| compound | case | method | remark | Δn_s in the atomic sphere relative to the same atom without the defect |
|---|---|---|---|---|
| underdense amorphous InGaZnO₄ of density 5.53 g/cm³ | Ga atom (with a share of the trapped electrons; neighbours O at 1.96, 1.97 and 1.97 Å; nearest metal Zn at 2.66 Å; 1.22 Å from the defect) at an O vacancy (charge 0; the missing O was bonded to 2 Ga and 2 Zn; nearest metals Ga at 1.2 Å, Zn at 1.8 Å, Zn at 1.9 Å, Ga at 2.6 Å and Ga at 2.9 Å) | DFT-r2SCAN | a learned potential made the glass | 0.15 |